DFT results

## Ti$_6$O$_{11}$ [C2/m]
r2SCAN results
bulk modulus B$_0$: 92 GPa

## Pd$_3$RhBa$_4$ [P$\bar{3}$m1]
r2SCAN results
bulk modulus B$_0$: 42 GPa

## Lu7ScHf6N14 [R-3]
r2SCAN results
bulk modulus B$_0$: 229 GPa

## Sc$_5$Ge$_2$S$_3$ [Cmmm]
r2SCAN results
bulk modulus B$_0$: 101 GPa

## VHfO$_4$F [P4/n]
r²SCAN+rVV10 results
bulk modulus B$_0$: 46 GPa

## Ta$_7$Sc$_2$O$_2$ [I4/mmm]
r2SCAN results
bulk modulus B$_0$: 191 GPa

## Al$_3$Nb$_2$MgSc [P$\bar{6}$m2]
r2SCAN results
bulk modulus B$_0$: 111 GPa

## ordered CdSn$_{0.6}$Ge$_{0.4}$N$_2$ [I$\bar{4}$]
r2SCAN results
bulk modulus B$_0$: 143 GPa

## PtW$_4$Ta$_4$C$_4$N$_3$ [P$\bar{6}$m2]
PBEsol results
bulk modulus B$_0$: 358 GPa

## ordered Hg$_{0.25}$Cd$_{0.5}$Zn$_{0.25}$Te [P$\bar{4}$m2]
r²SCAN+rVV10 results
bulk modulus B$_0$: 45 GPa

## KLi9Ba17Sc9Si18 [Pmm2]
r²SCAN+rVV10 results
bulk modulus B$_0$: 37 GPa

## NiTaAs [Pnma]
r2SCAN results
bulk modulus B$_0$: 208 GPa

## Al$_{10}$Mg$_3$Gd$_{12}$Si$_6$O$_{48}$ [R$\bar{3}$]
r2SCAN results
bulk modulus B$_0$: 162 GPa

## Ga$_4$ZrTm [Imm2]
r2SCAN results
bulk modulus B$_0$: 101 GPa

## ordered Mg$_{0.2}$Cd$_{0.8}$O [C2/m]
r2SCAN results
bulk modulus B$_0$: 148 GPa

## Al$_4$Ce [Imma]
r2SCAN results
bulk modulus B$_0$: 72 GPa